RPBE on r2SCAN geometries gives Ga on Cu's site at the top of the slip by 1/2[1-10] on (110) in Cu [Fm-3m] (remark: not checked against measurements) an E_seg at the site nearest the fault plane, negative for binding of -0.102 eV. PBEsol on rescaled r2SCAN geometries (VASP) gives carbon replacing germanium at the intrinsic stacking fault on the (111) plane in cubic Ge [Fd-3m] (q = 0) (remark: not checked against measurements) an E_seg at the site nearest the fault plane, negative for binding of 0.024 eV and an E_seg at the most stable site near the fault, negative for binding of -0.009 eV. DFT-r2SCAN predicts that Na interstitial at the (111) intrinsic stacking fault in cubic BN [F-43m] (q = +1) (remark: not checked against measurements) has a minimum segregation energy over sites in the planar fault, for the side of the polar fault on which the defect has the lower energy, negative if bound to the fault of -1.995 eV. DFT-r2SCAN gives Ge on Sb's site at the coherent twin boundary on (111) in GaSb [F-43m] (a rotation twin, charge -1) (remark: not checked against measurements) a dopant segregation energy at the site closest to the fault plane, taken from the side of the polar fault with the lower dopant energy, negative values meaning segregation is favored of 0.037 eV and a minimum segregation energy over sites near the planar fault, for the side of the polar fault on which the defect has the lower energy, negative if bound to the fault of 0.001 eV. r2SCAN (VASP) predicts that cadmium replacing indium at the intrinsic stacking fault on the (111) plane in cubic InSb [F-43m] (q = -1) (remark: not checked against measurements; uncertain by about 0.005 eV from the potential step across the fault) has a dopant segregation energy at the site closest to the fault plane, taken from the side of the polar fault with the lower dopant energy, negative values meaning segregation is favored of 0.012 eV and a minimum segregation energy over sites near the planar fault, for the side of the polar fault on which the defect has the lower energy, negative if bound to the fault of -0.001 eV. RPBE on rescaled r2SCAN geometries (VASP) predicts that titanium replacing ruthenium at the intrinsic stacking fault on the (111) plane in cubic Ru [Fm-3m] (remark: not checked against measurements) has an E_seg at the site nearest the fault plane, negative for binding of 0.140 eV and an E_seg at the most stable site near the fault, negative for binding of -0.062 eV. PBEsol on r2SCAN geometries predicts that Al_Ga at the (0001) I2 stacking fault in hexagonal GaN [P63mc] (q = 0) (remark: not checked against measurements) has an E_seg at the site nearest the fault plane, negative for binding of 0.014 eV and an E_seg at the most stable site near the fault, negative for binding of 0.001 eV. PBEsol on rescaled r2SCAN geometries (VASP) predicts that phosphorus replacing silicon at the intrinsic stacking fault on the (111) plane in cubic SiC [F-43m] (q = +1) (remark: not checked against measurements; uncertain by about 0.01 eV from the potential step across the fault) has a dopant segregation energy at the site closest to the fault plane, taken from the side of the polar fault with the lower dopant energy, negative values meaning segregation is favored of 0.161 eV and a minimum segregation energy over sites near the planar fault, for the side of the polar fault on which the defect has the lower energy, negative if bound to the fault of 0.024 eV. r2SCAN+rVV10 on rescaled rev-vdW-DF2 geometries predicts that N in place of one Ni atom 0.7 Å below the Si-terminated NiSi2(111) surface (N relaxes off the site) (remark: the same calculation in rev-vdW-DF2 missed its lab check on pure metals; reference state: a whole plane shifted sideways, so it may depend on the slab's size) has an E_seg (vs. equivalent site 3.8 Å deep, negative when this site is preferred) of -0.56 eV. PBEsol on r2SCAN geometries gives the As vacancy at the antiphase boundary on (110) in InAs [F-43m] (after sliding sideways from the ideal structure, charge +1) (remark: not checked against measurements; the reference site may not be converged) an E_seg at the site nearest the fault plane, negative for binding of -0.587 eV. DFT-r2SCAN predicts that Te substituting for Pt at the (111) coherent twin boundary in cubic Pt [Fm-3m] (remark: not checked against measurements) has an E_seg at the site nearest the fault plane, negative for binding of -0.152 eV. DFT-r2SCAN gives ruthenium replacing rhodium at the intrinsic stacking fault on the (111) plane in cubic Rh [Fm-3m] (remark: not checked against measurements) an E_seg at the site nearest the fault plane, negative for binding of -0.052 eV. PBEsol on r2SCAN geometries gives Sb replacing Al at the I1 fault, (0001) plane, in hexagonal AlN [P63mc] (q = 0) (remark: not checked against measurements; a lower structure may be missing) an E_seg at the site nearest the fault plane, negative for binding of -0.268 eV. RPBE on rescaled rev-vdW-DF2 geometries gives substitutional Mo at the Co site 0.1 Å below the Co/Si-terminated CoSi(100) surface (remark: the same calculation in rev-vdW-DF2 missed its lab check on pure metals) an E_seg (vs. equivalent site 4.3 Å deep, negative when this site is preferred) of -0.57 eV. r2SCAN+rVV10 on rescaled rev-vdW-DF2 geometries gives one N atom replacing one Al atom 2.9 Å under the Al-terminated (100) face of NiAl (N shifts off the site during geometry optimization) (remark: the same calculation in rev-vdW-DF2 missed its lab check on pure metals; run without spin, though it may be magnetic; a host atom moved far off its site; metastable, as a structure with a displaced host atom lies lower; reference state: run without spin, though it may be magnetic) an E_seg (vs. equivalent site 5.7 Å deep, negative when this site is preferred) of -1.30 eV. PBEsol on rescaled r2SCAN geometries (VASP) gives Si on P's site at the antiphase boundary on (110) in GaP [F-43m] (after sliding sideways from the ideal structure, charge -1) (remark: not checked against measurements; the reference site may not be converged) an E_seg at the site nearest the fault plane, negative for binding of -0.464 eV. HSE06 on r2SCAN geometries (VASP) gives Si on As's site at the coherent twin boundary on (111) in GaAs [F-43m] (a rotation twin, charge -1) (remark: not checked against measurements; uncertain by about 0.005 eV from the potential step across the fault) a dopant segregation energy at the site closest to the fault plane, taken from the side of the polar fault with the lower dopant energy, negative values meaning segregation is favored of 0.018 eV and a minimum segregation energy over sites near the planar fault, for the side of the polar fault on which the defect has the lower energy, negative if bound to the fault of 0.000 eV. PBEsol on rescaled r2SCAN geometries (VASP) gives W substituting for Al at the (111) antiphase boundary in cubic Al3Sc [Pm-3m] (displacement vector 1/2[1-10]) (remark: not checked against measurements) an E_seg at the site nearest the fault plane, negative for binding of -0.044 eV and an E_seg at the most stable site near the fault, negative for binding of -0.913 eV. RPBE on r2SCAN geometries gives Te substituting for Ta at the unstable stacking fault for 1/2[1-11] slip on (110) in cubic Ta [Im-3m] (remark: not checked against measurements) an E_seg at the site nearest the fault plane, negative for binding of -0.332 eV. RPBE on r2SCAN geometries gives As on Si's site at the stacking fault on (110) in MoSi2 [I4/mmm] (with a shift of 1/4[1-11]) (remark: not checked against measurements) an E_seg at the site nearest the fault plane, negative for binding of 0.237 eV and an E_seg at the most stable site near the fault, negative for binding of 0.035 eV. rev-vdW-DF2 gives Mo in place of one Si atom 3.1 Å below the Ni-terminated δ-Ni2Si(100) surface (axes b < a < c) (remark: this method missed its lab check on pure metals; reference state: metastable, as a structure with a displaced host atom lies lower) an E_seg (vs. equivalent site 3.5 Å deep, negative when this site is preferred) of 0.11 eV. DFT-r2SCAN predicts that S on Ir's site at the intrinsic stacking fault on (111) in Ir [Fm-3m] (remark: not checked against measurements; a lower structure may be missing) has an E_seg at the site nearest the fault plane, negative for binding of -0.383 eV. DFT-r2SCAN predicts that Li substituting for Mo at the unstable stacking fault for 1/2[1-11] slip on (110) in cubic Mo [Im-3m] (remark: not checked against measurements) has an E_seg at the site nearest the fault plane, negative for binding of -0.499 eV and a Δγ per 1% of sites (dilute random solution estimate) of -21.4 mJ/m². RPBE on r2SCAN geometries predicts that Al_Zr at the (0001) I2 stacking fault in hexagonal Zr [P63/mmc] (remark: not checked against measurements) has an E_seg at the site nearest the fault plane, negative for binding of -0.193 eV.